## gas-phase dissociation Hf(NH2)(NMe2)2 → Hf(NH2)(NMe2) + NMe2
r²SCAN-D4//ωB97X-D3(BJ) results
remark: not checked against measurements
bond dissociation energy at 0 K: 4.04 eV

## gas-phase bond fission of RhOI2 yielding RhI2 + O
r²SCAN-D4//ωB97X-D3(BJ) results
remark: not checked against measurements; a ground state's spin is unsure
bond dissociation energy at 0 K: 4.16 eV